Computed values

According to r2SCAN, GdMgGaO4 in Pnma has a G-modulus of 84 GPa and a tensile modulus of 218 GPa.
According to r²SCAN+rVV10, AgIn2PS2 in I-4m2 has a G-modulus of 18 GPa and a tensile modulus of 50 GPa.
At the r²SCAN+rVV10 level, MgSc2S4 in Fd-3m shows a G-modulus of 29 GPa and a tensile modulus of 76 GPa.
At the r²SCAN+rVV10 level, RbCd4P3 in P4/mmm shows a G-modulus of 16 GPa and a tensile modulus of 42 GPa.
According to r²SCAN+U, MnSnF4 in P-1 has a G-modulus of 24 GPa and a tensile modulus of 55 GPa.
According to r²SCAN+U, MnZrO3 in R3c has a G-modulus of 75 GPa and a tensile modulus of 197 GPa.
According to r²SCAN+rVV10, δ-TaN has a G-modulus of 120 GPa and a tensile modulus of 325 GPa. As measured, TaN (ε, P-62m) has a Young's modulus of 575.65 GPa (293 K).
According to r2SCAN, Mn3Fe8Si5 in Pm-3m has a G-modulus of 150 GPa and a tensile modulus of 372 GPa.